CsIrS2 in R3m, No. 160 / HSE / calculated band-gap energy: 2.35 eV